First-principles data

dissociative electron capture by gaseous BCl2(NH3) to give BCl(NH3) + Cl⁻
functional: ωB97M-V//ωB97X-D3(BJ)
remark: not checked against measurements
minimum energy thermochemically required for the reaction at 0 K: 0.65 eV

fragmentation of an isolated As2H4 molecule into AsH2⁻ and AsH2 upon electron attachment, parent molecule: diarsane
functional: B2GP-PLYP-D3(BJ)//ωB97X-D3(BJ)
remark: not checked against measurements
minimum energy thermochemically required for the reaction at 0 K: 0.89 eV

gas-phase dissociative electron attachment e⁻ + Cu(PMe3) → Cu⁻ + PMe3
functional: r2SCAN-D4//ωB97X-D3(BJ)
remark: not checked against measurements
minimum energy thermochemically required for the reaction at 0 K: -0.07 eV

gas-phase ion-pair formation e⁻ + SeMe(NHMe) → Se(NHMe)⁺ + CH3⁻ + e⁻
functional: PBE0-D3(BJ)//ωB97X-D3(BJ)
remark: not checked against measurements
minimum energy thermochemically required for the reaction at 0 K: 10.46 eV

gas-phase electron-impact dissociative ionization e + BH2F → BHF⁺ + H + 2e
functional: CCSD(T)//ωB97X-D3(BJ)
remark: not checked against measurements
minimum energy thermochemically required for the reaction at 0 K: 12.36 eV

process HfF4(AsH3)(g) + e⁻ → HfF3(AsH3)(g) + F⁺(g) + 2e⁻
functional: PBE0-D3(BJ)//ωB97X-D3(BJ)
remark: not checked against measurements
minimum energy thermochemically required for the reaction at 0 K: 24.22 eV

gas-phase dissociative ionization e⁻ + SiMe3(NHtBu) → SiMe3 + NHtBu⁺ (rearranged) + 2 e⁻
functional: ωB97M-V//ωB97X-D3(BJ)
remark: not checked against measurements
minimum energy thermochemically required for the reaction at 0 K: 9.36 eV

gas-phase dissociative electron attachment e⁻ + CoCl2(PMe3) → CoCl2⁻ + PMe3
functional: ωB97M-V//ωB97X-D3(BJ)
remark: not checked against measurements
minimum energy thermochemically required for the reaction at 0 K: -1.24 eV

gas-phase ion-pair formation e⁻ + BMe3(NMe3) → BMe2(NMe3)⁺ + CH3⁻ + e⁻
functional: PBE0-D3(BJ)//ωB97X-D3(BJ)
remark: not checked against measurements
minimum energy thermochemically required for the reaction at 0 K: 8.21 eV

gas-phase dissociative ionization e⁻ + BMe2(O2CH) → BMe2 + O2CH⁺ (rearranged) + 2 e⁻
functional: CCSD(T)//ωB97X-D3(BJ)
remark: not checked against measurements
minimum energy thermochemically required for the reaction at 0 K: 13.24 eV

process TaO2Br(g) + e⁻ → TaO2(g) + Br⁺(g) + 2e⁻
functional: PBE0-D3(BJ)//ωB97X-D3(BJ)
remark: not checked against measurements
minimum energy thermochemically required for the reaction at 0 K: 15.64 eV

the gas-phase dissociative electron attachment e⁻ + SiMe3(tBu) → SiMe2(tBu)⁻ + CH3
functional: B2GP-PLYP-D3(BJ)//ωB97X-D3(BJ)
remark: not checked against measurements
minimum energy thermochemically required for the reaction at 0 K: 2.94 eV

the gas-phase dissociative ionization e⁻ + SeCl2 → SeCl + Cl⁺ + 2 e⁻
functional: CCSD(T)//ωB97X-D3(BJ)
remark: not checked against measurements
minimum energy thermochemically required for the reaction at 0 K: 15.33 eV

gas-phase ion-pair formation e⁻ + ZrCl4(NHMe2) → ZrCl3(NHMe2)⁺ + Cl⁻ + e⁻
functional: PBE0-D3(BJ)//ωB97X-D3(BJ)
remark: not checked against measurements
minimum energy thermochemically required for the reaction at 0 K: 7.05 eV

dissociative electron attachment to gas-phase Se(NH2)2 forming NH2⁻ and Se(NH2)
functional: CCSD(T)//ωB97X-D3(BJ)
remark: not checked against measurements
minimum energy thermochemically required for the reaction at 0 K: 1.61 eV

gas-phase electron-impact dissociative ionization e + BCl2(O2CH) → BCl(O2CH)⁺ + Cl + 2e
functional: CCSD(T)//ωB97X-D3(BJ)
remark: not checked against measurements
minimum energy thermochemically required for the reaction at 0 K: 11.93 eV

gas-phase dissociative ionization e⁻ + Zr(OMe)4(NH3) → Zr(OMe)3(NH3) + OCH3⁺ (rearranged) + 2 e⁻
functional: r2SCAN-D4//ωB97X-D3(BJ)
remark: not checked against measurements
minimum energy thermochemically required for the reaction at 0 K: 12.03 eV

gas-phase dissociative ionization e⁻ + AlH3(NCMe) → AlH2(NCMe) + H⁺ + 2 e⁻, NCMe: acetonitrile
functional: B2GP-PLYP-D3(BJ)//ωB97X-D3(BJ)
remark: not checked against measurements
minimum energy thermochemically required for the reaction at 0 K: 16.94 eV

gas-phase ion-pair formation e⁻ + AsH2(NMe2) → AsH(NMe2)⁺ + H⁻ + e⁻
functional: r2SCAN-D4//ωB97X-D3(BJ)
remark: not checked against measurements
minimum energy thermochemically required for the reaction at 0 K: 8.89 eV

gas-phase dissociative ionization e⁻ + GeMeCl2 → GeCl2⁺ + CH3 + 2 e⁻
functional: CCSD(T)//ωB97X-D3(BJ)
remark: not checked against measurements
minimum energy thermochemically required for the reaction at 0 K: 11.41 eV

gas-phase ion-pair formation e⁻ + SiF3(NEtMe) → SiF3⁻ + NEtMe⁺ (rearranged) + e⁻
functional: B2GP-PLYP-D3(BJ)//ωB97X-D3(BJ)
remark: not checked against measurements
minimum energy thermochemically required for the reaction at 0 K: 7.35 eV

gas-phase dissociative ionization e⁻ + CoCl2(NCMe) → CoCl(NCMe) + Cl⁺ + 2 e⁻, NCMe: acetonitrile
functional: ωB97M-V//ωB97X-D3(BJ)
remark: not checked against measurements
minimum energy thermochemically required for the reaction at 0 K: 16.46 eV

the gas-phase dissociative electron attachment e⁻ + Ir(SiH3)(CO) → Ir(CO)⁻ + SiH3
functional: ωB97M-V//ωB97X-D3(BJ)
remark: not checked against measurements
minimum energy thermochemically required for the reaction at 0 K: 1.82 eV

gas-phase dissociative electron attachment e⁻ + SiMe(NC4H8) → Si(NC4H8)⁻ + CH3, ligand: pyrrolidino
functional: ωB97M-V//ωB97X-D3(BJ)
remark: not checked against measurements; a ground state's spin is unsure
minimum energy thermochemically required for the reaction at 0 K: 3.09 eV

gas-phase dissociative ionization e⁻ + WOCl4(SMe2) → WCl4(SMe2) + O⁺ + 2 e⁻
functional: ωB97M-V//ωB97X-D3(BJ)
remark: not checked against measurements
minimum energy thermochemically required for the reaction at 0 K: 19.22 eV

the gas-phase dissociative electron attachment e⁻ + TaEtCl2 → TaCl2⁻ + C2H5
functional: ωB97M-V//ωB97X-D3(BJ)
remark: not checked against measurements; a ground state's spin is unsure
minimum energy thermochemically required for the reaction at 0 K: 1.22 eV

gas-phase dissociative ionization e⁻ + NbMe → Nb + CH3⁺ + 2 e⁻
functional: ωB97M-V//ωB97X-D3(BJ)
remark: not checked against measurements
minimum energy thermochemically required for the reaction at 0 K: 12.26 eV

the gas-phase dissociative ionization e⁻ + ZnCl(acac) → ZnCl + acac⁺ (rearranged) + 2 e⁻, acac: acetylacetonato
functional: ωB97M-V//ωB97X-D3(BJ)
remark: not checked against measurements
minimum energy thermochemically required for the reaction at 0 K: 12.42 eV

the gas-phase ion-pair formation e⁻ + ZnEtBr → ZnBr⁻ + C2H5⁺ + e⁻
functional: CCSD(T)//ωB97X-D3(BJ)
remark: not checked against measurements
minimum energy thermochemically required for the reaction at 0 K: 8.88 eV

Cl atom loss on electron ionization of gaseous TeO2Cl2 leaving a rearranged TeO2Cl⁺ cation and 2 free electrons
functional: B2GP-PLYP-D3(BJ)//ωB97X-D3(BJ)
remark: not checked against measurements
minimum energy thermochemically required for the reaction at 0 K: 11.53 eV

dissociative attachment of a free electron to MoOBr3 (gas phase, products MoBr3⁻ and O)
functional: B2GP-PLYP-D3(BJ)//ωB97X-D3(BJ)
remark: not checked against measurements
minimum energy thermochemically required for the reaction at 0 K: 3.85 eV

gas-phase ion-pair formation e⁻ + Ni(CO)3(NMe3) → Ni(CO)3⁻ + NMe3⁺ + e⁻
functional: PBE0-D3(BJ)//ωB97X-D3(BJ)
remark: not checked against measurements
minimum energy thermochemically required for the reaction at 0 K: 7.07 eV